DFT results

TlIn3S5 (space group C2/m), (100) surface, ending in TlS over In; DFT-r2SCAN; outer atoms move out from slab middle (Tl): -0.55 Å; outer atoms move out from slab middle (S): 0.42 Å
Sr2MnMoO6 (space group I4/m), (101) surface, ending in half a plane of Mn over O; r2SCAN+U; filled surface states above valence top: 0.14 eV; tensile surface stress averaged over directions: -1.2 N/m
ZnTe (space group P6_3mc), Te-site Sb (Sb_Te), 2b position, (x, y, z) = (1/3, 2/3, 0.47), growth chemical potentials giving the defect its lowest E_form; r2SCAN+rVV10 with HSE06 band edges; formation energy with Fermi level in mid gap: 0.09 eV
CaMg3SiN4 (space group I4_1/a), Ca-site Li (Li_Ca); r2SCAN with HSE06 band edges (remark: further charges may be stable); transition level above valence band (0/-1): 0.70 eV; transition level below conduction band (0/-1): 3.01 eV